Calculated properties

[AFQMC on cohesion (against r2SCAN)] Al4CaO8Sr (space group Imm2): auxiliary-field quantum Monte Carlo correction to the cohesive energy = -0.04 eV per atom
[r²SCAN] Ni2RhP (space group I-4) (remark: the magnetic order is undecided): largest local moment = 0.46 μ_B, net magnetization = 0.00 T, magnitude of the spin polarisation P at the Fermi energy = 0.00 %, energy change from FM to the most stable non-FM ordering = -3 meV per magnetic atom
[HSE] Cd2Sb2O7 (space group C2/m): computed electronic band gap = 2.73 eV
[r²SCAN] Co3MnSi4 (space group R3): mass per unit volume = 6.62 g/cm^3, decomposition energy ΔEd (compound minus competing phases) = 33 meV atom⁻¹, cohesive energy = 4.91 eV per atom, electronic DOS g(EF) = 0.07 per eV per atom
[G0W0 with spin-orbit coupling] Ga2MgN4Si (space group I-42m): computed electronic band gap = 4.61 eV
[r²SCAN] Al2Co3Sc (space group P-3m1): incompressibility = 134 GPa
[r²SCAN] B4Mn2Ta (space group Immm): incompressibility = 263 GPa
[r²SCAN] Ba3AlO5 (space group I4/mcm), (101) surface: surface energy per unit area = 0.64 J m-2
[r2SCAN+rVV10] Bi3Sb2Te2 (space group C2/m): E_form = -0.04 eV per atom
[r2SCAN+U] MoO6V3 (space group R3): largest local moment = 1.61 μ_B, net magnetization = 0.00 T, energy change from FM to the most stable non-FM ordering = -64 meV per magnetic atom
[r²SCAN] K4Na2O6Te (space group P2_1/c): shear modulus G = 28 GPa, elastic modulus (E) = 72 GPa
[r2SCAN, harmonic] NiH (space group Fm-3m), element: H: lowest optical phonon frequency ω_opt(Γ) in r2SCAN (< 0 if imaginary) = 542 cm⁻¹, highest q = 0 phonon frequency from the analytic part of the r2SCAN dynamical matrix = 542 cm⁻¹, r2SCAN frequency of the softest cell-doubling mode (imaginary shown as negative) = 141 cm⁻¹, max. imag. phonon freq. (r2SCAN, listed as negative, 0 if none) = 0 cm⁻¹, maximum phonon frequency (r2SCAN) = 930 cm⁻¹, average phonon frequency (r2SCAN) = 436 cm⁻¹
[GW (G₀W₀@HSE06)] BaSi2-type BaGe2: computed electronic band gap = 1.17 eV [experimental value: band gap = 1.0 eV (orthorhombic)]
[r²SCAN] CuCdP (space group F-43m): net magnetic moment μ = 0.00 Bohr magnetons per atom
[HSEsol] sphalerite (SZn): E_form = -0.98 eV per atom [experimental value: formation enthalpy = -203 kJ/mol, or -1.05 eV/atom (β)]
[r2SCAN+rVV10] CaClO2Sb (space group P2_1/m): net magnetic moment μ = 0.00 Bohr magnetons per atom
[r²SCAN] CdF6Pb (space group R-3): net magnetic moment μ = 0.00 Bohr magnetons per atom
[r2SCAN+U] monoclinic double perovskite CrO6SbSr2 (space group C2/m): shear modulus G = 70 GPa, elastic modulus (E) = 185 GPa
[diffusion Monte Carlo on cohesion (with LDA's fixed nodes, against r2SCAN)] Al2CaO7Sb2 (space group R32): DMC correction to the cohesive energy = 0.00 eV per atom
[r²SCAN] Be3Mn (space group P4/mmm), (211) surface plane: surface energy per unit area = 2.73 J m-2
[r2SCANh] Cu3O4Si (space group C2): E_form = -1.41 eV per atom
[r²SCAN] Fe2CoSn (space group F-43m), (100) surface: surface energy per unit area = 1.12 J m-2
[HSE] O9Sb2Sr3Zn (space group P-3m1): computed electronic band gap = 2.51 eV
[r2SCAN+rVV10] CuInSTe (space group I2_12_12_1): net magnetic moment μ = 0.00 Bohr magnetons per atom
[r²SCAN] Sr3Ga2O6 (space group P21/c), (100) surface: surface energy per unit area = 0.56 J m-2
[PBEsol+DMFT at 600 K with a fixed double counting] IrNb3 (space group Pm-3n): share of the density of states projected onto magnetic ions at the poorer gap edge in dynamical mean-field theory (0 if there is no gap or a wide band sets it) = 0.00 %
[diffusion Monte Carlo on cohesion (with LDA's fixed nodes)] matlockite-type BaClF (space group P4/nmm): atomisation energy per atom calculated with diffusion QMC = 5.01 eV per atom
[r²SCAN] L12 MnPt3 (space group Pm-3m), (111) surface: workfunction = 5.13 eV
[r²SCAN] SrCu2O3 (space group Cmmm): incompressibility = 108 GPa
[PBEsol+DMFT at 600 K with a fixed double counting, paramagnetic] Al5FeMn4 (space group P4/mmm): paramagnetic DMFT band gap = 0.0 eV, maximum DMFT instantaneous local moment √⟨m_z²⟩ = 2.98 μ_B, DMFT local moment m_loc on long timescales = 2.58 μ_B
[r²SCAN] C2HfNb2 (space group C2/c), (131) surface plane: workfunction = 3.78 eV
[r2SCAN+U] Dy2MnNiO6 (space group P2_1/c): incompressibility = 198 GPa